Computed values

Crystal, Symmetry, Case, Method, "Proportion of states on the magnetic ions at the poorer edge of the DMFT band gap, defined as 0 if the gap is absent or set by a broad band [%]"
orthorhombic WO2, "Pnma, orthorhombic", "double counting: following, kelvin: 600", r2SCAN+DMFT at 600 K, 0.00
Ba1 Co1 O8 S2, "R-3, rhombohedral", "double counting: following, kelvin: 600", PBEsol+DMFT at 600 K, 91
Mg2VO3, Immm, "double counting: following, kelvin: 600", r2SCAN+DMFT at 600 K, 90